Calculated properties

According to CCSD(T)//ωB97X-D3(BJ), the gas-phase dissociative ionization e⁻ + WOI2 → WI2⁺ + O + 2 e⁻ (remark: not checked against measurements; some of this molecule's thresholds have a large triples correction) has a thermochemical threshold energy at 0 K of 15.30 eV.
According to r2SCAN-D4//ωB97X-D3(BJ), the gas-phase dissociative electron attachment e⁻ + SnMeF3 → SnF3⁻ + CH3 (remark: not checked against measurements) has a thermochemical threshold energy at 0 K of -1.22 eV.
At the r2SCAN-D4//ωB97X-D3(BJ) level, the gas-phase dissociative ionization e⁻ + Hf(MeCp)(NMe2)3 → Hf(MeCp)(NMe2)2 + NMe2⁺ + 2 e⁻ (remark: not checked against measurements; a ground state's spin is unsure; the ion is taken intact, though it has a lower isomer) shows a thermochemical threshold energy at 0 K of 12.26 eV.
According to B2GP-PLYP-D3(BJ)//ωB97X-D3(BJ), the gas-phase dissociative ionization e⁻ + SnMe3I → SnMe2I⁺ + CH3 + 2 e⁻ (remark: not checked against measurements) has a thermochemical threshold energy at 0 K of 9.58 eV.
According to B2GP-PLYP-D3(BJ)//ωB97X-D3(BJ), the gas-phase dissociative electron attachment e⁻ + AlMe2(CF3) → AlMe(CF3)⁻ + CH3 (remark: not checked against measurements) has a thermochemical threshold energy at 0 K of 1.85 eV.
At the CCSD(T)//ωB97X-D3(BJ) level, the gas-phase DEA reaction IrCl3Br + e⁻ → IrCl2Br⁻ + Cl (remark: not checked against measurements; a ground state's spin is unsure) shows a thermochemical threshold energy at 0 K of -1.34 eV.
At the ωB97M-V//ωB97X-D3(BJ) level, the gas-phase EI fragmentation pathway AlCl3(OH2) + e⁻ → [AlCl3]⁺ + H2O + 2e⁻ (remark: not checked against measurements) shows a thermochemical threshold energy at 0 K of 12.51 eV.
According to B2GP-PLYP-D3(BJ)//ωB97X-D3(BJ), the gas-phase dissociative ionization e⁻ + AlMe(NiPr2) → AlMe⁺ + NiPr2 + 2 e⁻ (remark: not checked against measurements) has a thermochemical threshold energy at 0 K of 10.04 eV.